Computed values

Within r2SCAN+rVV10, TiVCo2Sb2 in P-4m2 is found to have a N(E) within ~0.2 eV of E_F of 0.421 states/eV per atom, a spin polarisation near the Fermi level of 98.33 % and a maximum local spin moment of 1.558 μB.
Within PBEsol, Ti2Al in P6_3/mmc is found to have a N(E) within ~0.2 eV of E_F of 1.131 states/eV per atom.
TaMoAu2 in Cmmm was studied in r2SCAN, where its N(E) within ~0.2 eV of E_F equals 0.847 states/eV per atom and its mean carrier speed at the Fermi energy equals 4.311 10⁵ m/s.
HfTi2Rh2NiAl3 in Amm2 was studied in PBEsol, where its N(E) within ~0.2 eV of E_F equals 0.476 states/eV per atom, its shear modulus (VRH average) equals 75.45 GPa, its E_VRH equals 196.4 GPa, its Hill-averaged Poisson ratio equals 0.301, its polycrystalline longitudinal sound velocity equals 5.904 km/s and its transverse wave speed c_T in a polycrystalline solid equals 3.147 km/s.
Within r2SCAN, NbAuLi in Cmme is found to have a N(E) within ~0.2 eV of E_F of 0.441 states/eV per atom.
Within LDA, LaPd4Cu in Cmmm is found to have a N(E) within ~0.2 eV of E_F of 0.509 states/eV per atom.
Within PBEsol, HfCoGe2 in P4/nmm is found to have a N(E) within ~0.2 eV of E_F of 0.524 states/eV per atom, a shear modulus (VRH average) of 84.52 GPa, an E_VRH of 212.3 GPa, a single-crystal elastic constant C11 of 235.5 GPa, a single-crystal elastic constant C12 of 100.3 GPa and a single-crystal elastic constant C13 of 108.9 GPa.
Sc2SnN in R-3m was studied in LDA, where its N(E) within ~0.2 eV of E_F equals 0.293 states/eV per atom and its mean carrier speed at the Fermi energy equals 5.454 10⁵ m/s.